{"compound": "monoclinic W₄SeTe₇", "space_group": "Pm", "system": "biaxial ε∥ = +4.5%, (001) plane", "method": "LDA", "density of states within about 0.4 eV of the Fermi level [states/eV per atom]": 0.366}